First-principles data

## bytízite (Cu3SbSe3), Sb_{i}
HSE06 results
remark: further charges may be stable
transition level above valence band (+3/+1): 0.24 eV
transition level below conduction band (+3/+1): 1.08 eV
transition level above valence band (+1/0): 0.46 eV
transition level below conduction band (+1/0): 0.86 eV
transition level above valence band (0/-1): 0.61 eV
transition level below conduction band (0/-1): 0.71 eV

## wurtzite AlN in P63mc, C on N's site
PBE0 results
remark: C_N(+5) may not be converged; C_N(+4) may not be converged
transition level above valence band (+5/+4): 0.48 eV

## CuMg2AlSe4 in I-42m, #121, Cu_{Mg}
r2SCAN with HSE06 band edges results
remark: further charges may be stable
transition level above valence band (0/-1): 1.16 eV
transition level below conduction band (0/-1): 1.56 eV

## KPt2S3 in R-3m, #166, V_{S}
HSE06 results
transition level above valence band (+1/0): 0.33 eV
transition level below conduction band (+1/0): 1.78 eV
transition level above valence band (0/-1): 1.88 eV
transition level below conduction band (0/-1): 0.24 eV

## Na3SmBr6 in R-3, #148, Zr_{Sm}
r2SCAN+rVV10 with HSE06 band edges results
remark: 4f levels left out
transition level above valence band (+1/0): 3.31 eV
transition level below conduction band (+1/0): 2.28 eV
transition level above valence band (0/-1): 4.77 eV
transition level below conduction band (0/-1): 0.82 eV

## Ba2NH (barium hydride nitride) in R-3m, #166, O_{N}
HSE06 results
remark: further charges may be stable
transition level above valence band (+1/0): 1.98 eV
transition level below conduction band (+1/0): 0.00 eV

## La2GeI2 in R-3m, Zr on La's site
HSE06 results
transition level above valence band (+1/0): 0.68 eV
transition level below conduction band (+1/0): 0.02 eV

## Hg3Se2Cl2 in I213, #199, Se_{Hg}
HSE06 results
transition level above valence band (+2/+1): 1.11 eV
transition level below conduction band (+2/+1): 1.78 eV
transition level above valence band (+1/0): 1.20 eV
transition level below conduction band (+1/0): 1.68 eV
transition level above valence band (0/-2): 2.13 eV
transition level below conduction band (0/-2): 0.75 eV

## MgS2O7 (magnesium disulfate) in P-1, #2, V_{O}, crystallographic site 2i, (x, y, z) = (0.22, 0.52, 0.86)
r2SCAN with HSE06 band edges results
remark: From another starting structure this defect rearranged the whole cell, so a lower form exists, its energies are upper limits, and its levels may be wrong
transition level above valence band (+2/+1): 0.75 eV
transition level below conduction band (+2/+1): 7.11 eV
transition level above valence band (+1/0): 1.47 eV
transition level below conduction band (+1/0): 6.40 eV
transition level above valence band (0/-1): 5.03 eV
transition level below conduction band (0/-1): 2.83 eV

## BaLaAuTeSe2 in Cmcm, #63, F_{Te}
r2SCAN+rVV10 with HSE06 band edges results
transition level above valence band (+1/-1): 0.77 eV
transition level below conduction band (+1/-1): 0.99 eV

## bixbyite indium sesquioxide in Ia-3, #206, S_{O}
PBE0 results
transition level above valence band (+2/0): 1.92 eV

## orthorhombic distrontium silicide, H_{i}
HSE06 results
transition level above valence band (+1/-1): 0.50 eV
transition level below conduction band (+1/-1): 0.32 eV

## ScInO3 in R-3, interstitial In
DD-RSH-CAM results
transition level above valence band (+3/+1): 4.84 eV
transition level below conduction band (+3/+1): 1.08 eV

## PtO2N2 in R-3m, #166, H_{i}
DD-RSH-CAM results
transition level above valence band (+1/0): 2.95 eV
transition level below conduction band (+1/0): 1.80 eV
transition level above valence band (0/-1): 3.57 eV
transition level below conduction band (0/-1): 1.19 eV

## Ca3Al2Si3O12 garnet, B_{Si}
r2SCAN with HSE06 band edges results
remark: further charges may be stable
transition level above valence band (+1/0): 1.21 eV
transition level below conduction band (+1/0): 5.86 eV
transition level above valence band (0/-1): 1.88 eV
transition level below conduction band (0/-1): 5.18 eV

## CaCu2S2 in P-3m1, #164, Cu_{i}
r2SCAN with HSE06 band edges results
transition level above valence band (+1/0): 2.26 eV
transition level below conduction band (+1/0): 0.16 eV
transition level above valence band (0/-1): 2.40 eV
transition level below conduction band (0/-1): 0.02 eV